Ca3HfO9Si2 (P21/c)
functional: r²SCAN
formation energy: -3.42 eV/atom

Ag2CdGeS4 (Pna21)
functional: r²SCAN
density: 4.76 g cm⁻³
E_compound − E_competing phases: -14 meV atom⁻¹
cohesive energy Ec: 3.26 eV/atom
measured: density 4.827 g/cm³ (orthorhombic, Pna2_1, X-ray density)

potassium zinc sulfide K2Zn3S4 (Ibam)
functional: r2SCAN+rVV10
K0: 36 GPa

cobalt aluminum oxide Co2AlO4 (Imma)
functional: r2SCAN+U
net magnetization: 0.00 μB per atom